According to RPA@r2SCAN, NbKS2 (P-6m2) has a formation enthalpy of -1.43 eV per atom.
According to HSE06 hybrid DFT, Al6RuRh5 (Cmmm) has a formation enthalpy of -1.33 eV per atom.
According to PBEsol+DMFT, Ni4PtFe (C2/m) (+3.6% shear strain between [001] and [010]) has a largest persistent d-electron local moment in the paramagnet of 2.588 μB and an instantaneous d-shell moment (maximum over sites) of 2.803 μB.
According to DFT (PBEsol), MnIrCoSn (F-43m) (+2% uniaxial strain along [110]) has a mass per unit volume of 12.30 g/cm3, a ⟨d_NN⟩ of 2.632 Å, a shortest center-to-vertex distance in the Mn coordination polyhedron of 2.629 Å, a longest Mn bond length in the first coordination shell of 2.674 Å and a mean transverse normal strain of -0.658 %.
According to r2SCAN meta-GGA, AgGe2Te3 (C2/m) (C2/m order) has a formation enthalpy of -0.03 eV per atom.
At the DFT (PBEsol) level, Ti4N3 (I4/mmm) shows an atomic volume of 10.6 Å^3/atom.
At the HSEsol level, TiLa3Sb5 (P63/mcm) shows a computed E_gap of 0.00 eV.
According to HSE06 hybrid DFT, BiGaTe2 (P-1) (remark: doubtful: it includes the strain energy of another functional's geometry) has a formation enthalpy of -0.11 eV per atom.